Calculated properties

We ran GW (G0W0@PBE) on Ca2TiSiO6 (P4/mmm) and found that its computed smallest direct gap is 4.370 eV.
When TiZn (R3̄m, No. 166) is calculated with PW91, the volume is 15.9 Å³/atom.